When the reaction IrCp(CO)2* → IrCp(CO)* + CO* on Ir(211) is calculated with harmonic transition-state theory on optB88-vdW//rev-vdW-DF2 (remark: the same calculation in rev-vdW-DF2 missed its lab check on barriers; it probably has a faster way to split), the log10 of the backward rate constant in s⁻¹ (300 °C, per site at unit coverages) is 6.5 and the log10 of the reaction probability per collision from the gas (300 °C) is 0.0.
We ran RPBE//rev-vdW-DF2 on the reaction H2O* → OH* + H* on Co(0001) and found that its activation barrier from the adsorbed reactant is 1.08 eV and its energy of the transition state relative to the gas-phase reactant is 1.03 eV.
We ran ωB97M-V//ωB97X-D3(BJ) on the gas-phase dissociative ionization e⁻ + MeCHO → CH3CO⁺ + H + 2 e⁻ (parent molecule: acetaldehyde) and found that its thermochemical threshold energy at 0 K is 10.67 eV.
When the reaction Rh(acac)(cod)* → Rh(cod)* + acac* on Rh(111) precovered with 1.3 acac per nm² (1.57 nm² cell, acac: acetylacetonate, cod: 1,5-cyclooctadiene) is calculated with harmonic transition-state theory on rev-vdW-DF2 (remark: this method missed its lab check on clean surfaces' barriers; may be too fast, as any rise to the separated fragments isn't counted), the log10 of the forward rate constant in s⁻¹ (200 °C) is 9.6, the log10 of the forward rate constant in s⁻¹ (300 °C) is 10.3, the log10 of the forward rate constant in s⁻¹ (400 °C) is 10.8 and the log10 of the reaction probability per collision from the gas (300 °C, if the layer doesn't block it) is 0.0.
We ran PBE0-D3(BJ)//ωB97X-D3(BJ) on the BrF3 + F⁺ + 2e⁻ channel in the electron ionization of gas-phase BrF4 (remark: not checked against measurements) and found that its thermochemical threshold energy at 0 K is 18.68 eV.
We ran r²SCAN+rVV10 on the reaction H* + H* → H2(g) (recombinative desorption) at the two atoms of one dimer (Si-H and Si-H) on otherwise adsorbate-free Si0.5Ge0.5(001)-2×1 (surface cell area 2.46 nm²) (remark: one random arrangement of the alloy) and found that its zero-point correction to the activation barrier is -0.11 eV and its zero-point correction to the reaction energy (to the separated products) is -0.16 eV.
When the aqueous conversion of [Si(C3H2O4)(C3H3O4)(OH)(H2O)2] (octahedral, singlet, ligand bound by 3 carboxyl O, protonated at carboxyl O) to [Si(C3H3O4)2(OH)2] (tetrahedral, singlet, ligand bound by 2 carboxyl O, protonated at carboxyl O ×2) (balanced by liquid water; ligand, in any protonation state: malonate) is calculated with ωB97M-V/SMD//B3LYP-D4 with no outer waters (remark: not checked against measurements), the standard Gibbs energy change at 25 °C is -18.7 kJ/mol.
When Be-substituted polar orthorhombic Hf0.5Zr0.5O2 with Be on 3.12% of cation sites and 1.56% of the O sites vacant to compensate it (no applied stress, one quasirandom Zr16Hf15BeO63 supercell, single-domain homogeneous reversal, Pbcm-mediated, O crossing from one side of the cation planes to the other) is calculated with r²SCAN+rVV10, the mean travel of the anions relative to the cations is 0.779 Å and the effective charge of an anion over its travel is -1.95 e.